Simulation summary

Task: estimate the PET-OMAD-S (machine-learned potential) result for Sc7TiMo2Al6 [C2].
Answer: E_f -0.34 eV/atom

Q: What does BEEF-vdW give for the (001) surface of Co2Cu2Al [I4/mmm] (14.2 Å film)?
A: The total magnetic moment per atom is 0.27 μ_B/atom.

Task: estimate the DFT (r2SCAN) result for a (100)-oriented surface of MgVGe [P4/nmm, no. 129] (7.6 Å thick layer).
Answer: WF 4.34 eV

Q: What does DFT (PBEsol) give for the O_i (q = 0) defect in ZrRh3Ge2 [P63/mmc, no. 194] (36-atom supercell)?
A: The density of electronic states g(E) within roughly 0.4 eV on either side of the Fermi level is 0.363 states/eV per atom.

Task: estimate the optB88-vdW result for the Al_Ga (q = 0) defect in CrGaAl2 [I4/mmm, no. 139] (supercell size: 32 atoms, reference: pure elements) (remark: doubtful: it includes the strain energy of another functional's geometry).
Answer: defect formation enthalpy ΔHf -0.18 eV

Task: estimate the hybrid DFT (HSE06) result for a (001)-oriented surface of barium chromate [Cmcm, no. 63] (4.0 Å thick layer).
Answer: ⟨dNN⟩ 1.805 angstrom, film thickness (nucleus to nucleus) 2.560 angstrom and shortest interatomic distance 1.619 angstrom

Task: estimate the DFT (PBEsol) result for the C_N (q = 0) defect (site 1 of 4) in Zr3Nb2CN4 [Cm, no. 8] (supercell size: 30 atoms, reference: pure elements).
Answer: defect formation enthalpy ΔHf 1.46 eV

Task: estimate the DFT (r2SCAN) result for the K_i (q = 0) defect in KNa2BiBr6 [R3, no. 146] (30-atom supercell).
Answer: maximum atomic displacement in the host lattice 0.936 angstrom